- amorphous In-Ga-Zn-O (In:Ga:Zn = 1:3:2), Zn atom (neighbours O at 1.92, 1.96, 2.03 and 2.49 Å; nearest metal Ga at 2.82 Å; 1.78 Å from the defect) at an O vacancy (charge +1; the missing O was bonded to 1 In, 1 Ga and 2 Zn; nearest metals Ga at 1.6 Å, Zn at 1.8 Å, In at 2.6 Å, Zn at 2.8 Å and Ga at 3.4 Å): HSE06 on r2SCAN geometries (remark: not checked against measurements; a learned potential made the glass; the isotropic part lacks core polarization; this form is never the stable one in HSE06) isotropic ⁶⁷Zn hyperfine coupling 82.2 MHz, principal ⁶⁷Zn hyperfine value (smallest in size) 76.5 MHz, principal ⁶⁷Zn hyperfine value (middle in size) 78.0 MHz, principal ⁶⁷Zn hyperfine value (largest in size) 92.2 MHz
- amorphous In-Ga-Zn-O (In:Ga:Zn = 2:1:2), Zn atom (neighbours O at 1.90 and 1.98 Å; H at 1.61 Å; nearest metal In at 2.82 Å; 1.61 Å from the defect) at an O vacancy holding one H (charge 0; as H on metal; the missing O was bonded to 2 In and 1 Zn; nearest metals Zn at 1.8 Å, In at 2.1 Å, In at 2.4 Å, Zn at 2.9 Å and Ga at 3.6 Å): r2SCAN meta-GGA (remark: not checked against measurements; a learned potential made the glass; the isotropic part lacks core polarization; this form is never the stable one in HSE06) isotropic ⁶⁷Zn hyperfine coupling 129 MHz, principal ⁶⁷Zn hyperfine value (smallest in size) 117 MHz, principal ⁶⁷Zn hyperfine value (middle in size) 119 MHz, principal ⁶⁷Zn hyperfine value (largest in size) 151 MHz